DFT results

When Zn-doped, O-deficient tetragonal ZrO2 (P42/nmc) with Zn on 3.12% of cation sites and compensating vacancies on 1.56% of O sites (in-plane lattice fixed to the polar phase's (111) plane at +2% biaxial strain, most stable orientation of this phase, one Zr31ZnO63 special quasirandom structure) is calculated with PBEsol (remark: not checked against measurements; the tetragonal cell is distorted, and is tetragonal only on average), the pseudocubic short-axis length is 5.094 Å, the intermediate pseudocubic lattice parameter is 5.111 Å and the longest pseudocubic lattice constant is 5.221 Å.

When the tetragonal polymorph of ZrO2 (P42/nmc) with 12.5% of its cations replaced by Y, one cation plane normal to the polar phase's b axis being filled before the adjacent one is started, and 3.12% of its O sites left vacant to balance the charge (fully relaxed Zr28Y4O62 supercell) is calculated with r2SCAN, the pseudocubic short-axis length is 5.141 Å, the intermediate pseudocubic lattice parameter is 5.145 Å and the longest pseudocubic lattice constant is 5.184 Å.

When monoclinic (P21/c) HfO2 with Ti on 12.5% of the cation sites (clamped to the polar phase's (111) plane at +2% biaxial strain, in its own lowest orientation, one quasi-random Hf28Ti4O64 cell) is calculated with PBEsol (remark: not checked against measurements), the pseudocubic short-axis length is 4.891 Å, the intermediate pseudocubic lattice parameter is 5.073 Å and the longest pseudocubic lattice constant is 5.265 Å.

When polar Pca2₁ Hf0.5Zr0.5O2 containing Ca on 3.12% of cation sites together with compensating O-site vacancies on 1.56% of O sites (in-plane lattice fixed to the polar phase's (001) plane at +2% biaxial strain, most stable orientation of this phase, one Zr16Hf15CaO63 special quasirandom structure) is calculated with r2SCAN+rVV10 (remark: not checked against measurements), the pseudocubic short-axis length is 4.989 Å, the intermediate pseudocubic lattice parameter is 5.146 Å and the longest pseudocubic lattice constant is 5.358 Å.